DFT results

DFT (PBEsol) run on cation-first junction between AlIn3PAs3 and underlying AlIn3As4 held at +0.25% strain finished: magnitude of the barrier strain = 1.13 %
DFT (PBEsol) run on In4PAs3 grown cation layer first on Al3GaSb4 strained by +0%, with Ge–Ge pairs incorporated finished: magnitude of the barrier strain = 1.85 %
DFT (PBEsol) run on cation-first junction between CdSe and underlying GaInAs2 held at +2.5% strain finished: magnitude of the barrier strain = 1.01 %
DFT (PBEsol) run on AlAs on GaIn3As4 at +0% strain, cation first finished: magnitude of the barrier strain = 5.38 %
DFT (PBEsol) run on CdS on Ga3InAs4 at +1% strain, anion first finished: magnitude of the barrier strain = 0.00717 %
DFT (PBEsol) run on cation-first junction between AlGaAs2 and underlying GaAs held at −0.5% strain finished: magnitude of the barrier strain = 0.632 %
DFT (PBEsol) run on cation-first junction between AlP and underlying Ga3InAs4 held at +1% strain finished: magnitude of the barrier strain = 6.48 %
DFT (PBEsol) run on cation-first junction between Ga2AsSb and underlying GaInAs2 held at +0.6% strain finished: magnitude of the barrier strain = 0.386 %